Q: What does LDA give for the (110) facet of CsCl-type rubidium bromide (14.4 Å thick film)?
A: The ionization potential (IP) is 5.43 eV.

Task: estimate the PBE+D3 result for the (112̄0) facet of CdHgSSe [R3m] (8.4 Å thick film).
Answer: ionization potential (IP) 5.54 eV